Computed values

At the r²SCAN level, La2NiAu3 [Pmm2] shows a unscreened plasma energy of free electrons of 4.22 eV, a least unscreened plasma energy over polarisations of 3.87 eV, a lowest plasmon of 11.25 eV, a plasmonic quality −ε1/ε2 at 633 nm of 0.27, a sunlight absorbed by an opaque piece of 42 % and a daylight through a 10 nm film of 33 %. According to r²SCAN, BaMgPd [Pnma] has a unscreened plasma energy of free electrons of 3.22 eV, a least unscreened plasma energy over polarisations of 2.94 eV, a lowest plasmon of 6.92 eV, a plasmonic quality −ε1/ε2 at 633 nm of 0.52, a sunlight absorbed by an opaque piece of 41 % and a daylight through a 10 nm film of 41 %. At the r²SCAN level, UPtGe [Imm2] shows a unscreened plasma energy of free electrons of 0.88 eV, a least unscreened plasma energy over polarisations of 0.71 eV, a lowest plasmon of 14.73 eV, a sunlight absorbed by an opaque piece of 47 %, a daylight through a 10 nm film of 22 % and a width of hyperbolic range of 0.00 eV. At the r²SCAN level, Y2PtAl [P2_1/m] shows a unscreened plasma energy of free electrons of 3.00 eV, a least unscreened plasma energy over polarisations of 2.20 eV, a lowest plasmon of 13.16 eV, a plasmonic quality −ε1/ε2 at 633 nm of 0.46, a sunlight absorbed by an opaque piece of 42 % and a daylight through a 10 nm film of 38 %.